HfZrO4 in Pc, F on O's site next to Sc on Hf's site, polar orthorhombic phase, Hf and Zr in alternate (001) planes, charge -1, spin 1/2, on the O site with 2 Hf and 1 Zr at a mean 2.11 Å, about C1 symmetry, nucleus: Zr with 6 O at 2.08 to 2.27 Å and 1 F at 2.34 Å, with the most spin; r2SCAN on HSE06 geometries (remark: hardly checked against measurements for such a metal; the orbital term is left out, and may be large; the isotropic part lacks core polarization; in a test radical the isotropic part was over 25% off the all-electron value); b(⁹¹Zr) (axial hf coupling, A∥ = a + 2b): -15.1 MHz
zircon-type ZrSiO4, (v_O + N_O) complex, charge 0, spin 1/2, about Cs symmetry, nucleus: Zr with 7 O at 2.06 to 2.24 Å, 3.76 Å from the atom with the most spin; DFT-HSE06 (remark: this charge is never the stable one; the isotropic part lacks core polarization); b(⁹¹Zr) (axial hf coupling, A∥ = a + 2b): -6.52 MHz
monoclinic zirconium oxide in P21/c, (Y_Zr + Ti_Zr) complex, charge 0, spin 1/2, about C1 symmetry, nucleus: Zr with 7 O at 2.01 to 2.35 Å, 2.19 Å from the atom with the most spin; DFT-HSE06 (remark: a lower, rearranged state exists; the isotropic part lacks core polarization); b(⁹¹Zr) (axial hf coupling, A∥ = a + 2b): -0.72 MHz